First-principles data

Compound, Symmetry, Case, Functional, Remark, Result
hexagonal lanthanum oxide, P-3m1, "complex of a H interstitial defect and substitutional Al on the La site, charge -1, atom: Al with 4 O at 1.78 to 1.82 Å, part of the defect", PBEsol ΔSCF on r²SCAN geometries, "such values missed their lab check, which had only other elements", Al 2p core-level binding energy shift relative to substitutional Al on the La site in charge state 0 -0.10 eV
diamond (carbon), -, "complex of substitutional Al and substitutional Al, charge 0, atom: Al with 6 C at 1.84 to 2.33 Å and 1 Al at 2.21 Å, part of the defect", PBEsol ΔSCF on r²SCAN geometries, "such values missed their lab check, which had only other elements; one k-point can split like atoms by about 0.3 eV", Al 2p core-level binding energy shift relative to substitutional Al on the C site in charge state -1 2.05 eV
aluminum arsenide, -, "complex of a H interstitial defect and the As vacancy, charge +2, atom: Al with 1 H at 1.66 Å and 3 As at 2.46 to 2.47 Å, 1.7 Å from the defect", HSE06 ΔSCF on r²SCAN geometries, "such values missed their lab check, which had only other elements; one k-point can split like atoms by about 0.3 eV", ΔBE(Al 2p) vs. defect-free bulk 0.47 eV
monoclinic hafnium oxide, -, "complex of substitutional Y on the Hf site and substitutional Al on the Hf site, charge -2, atom: Al with 6 O at 1.86 to 2.12 Å, part of the defect", r²SCAN ΔSCF, "such values missed their lab check, which had only other elements", Al 2p core-level binding energy shift relative to substitutional Al on the Hf site in charge state -1 -0.39 eV; Al 2p initial-state CLS vs. Al_Hf (q = -1) -0.41 eV; final-state contribution to the Al 2p core-level shift relative to Al on the Hf site in charge state -1 0.02 eV
monoclinic HfO2(001) between Ti3AlC(001) electrodes, -, Al atom (bonded to 1 F at 1.90 Å and 8 Ti at 2.65 to 3.16 Å; bonded to the added F; 4.1 Å into the electrode from the electrode's outer plane) at interstitial F (4.1 Å into the electrode from the electrode's outer plane) in a stack, LAK ΔSCF on r²SCAN geometries, atoms' shifts narrowly missed their lab check; one small model of the interface; the stack's own moments are left out; the frozen core made Al's shifts 12% off in test molecules, "ΔBE (Al 2p, same atom, with defect minus without) 0.83 eV"
amorphous-Al2O3/bixbyite-In2O3(001) stack, -, Al atom (bonded to 1 F at 1.73 Å and 4 O at 1.80 to 1.96 Å; bonded to the added F; 1.7 Å into the amorphous Al2O3 from the interface) at an O vacancy with added F (charge +1; 1.4 Å into the amorphous Al2O3 from the interface) in a stack, PBEsol ΔSCF on HSE06 geometries, atoms' shifts narrowly missed their lab check; one small model of the interface; the frozen core made Al's shifts 12% off in test molecules, core-level shift (CLS) of Al 2p from its mean binding energy inside the pristine (defect-free) amorphous Al2O3 0.34 eV; ΔE_init(Al 2p) relative to the mean binding energy inside defect-free a-Al2O3 0.33 eV; core-hole screening part of the aluminum 2p XPS peak shift from the mean position inside the defect-free amorphous Al2O3 layer 0.01 eV
cubic Y2O3, Ia-3, "Al on Y's site next to interstitial O, charge 0, on the Y site with 6 O at 2.25 to 2.33 Å, atom: Al with 5 O at 1.83 to 2.09 Å, part of the defect", HSE06 ΔSCF on r²SCAN geometries, "such values missed their lab check, which had only other elements", Al 2p core-level binding energy shift relative to substitutional Al on the Y site in charge state 0 0.13 eV
alpha-alumina, -, "complex of substitutional Ga on the Al site and substitutional C on the O site, charge +2, atom: Al with 5 O at 1.78 to 2.02 Å and 1 C at 2.05 Å, 2.0 Å from the defect", PBEsol ΔSCF on r²SCAN geometries, "such values missed their lab check, which had only other elements", ΔBE(Al 2p) vs. defect-free bulk 0.77 eV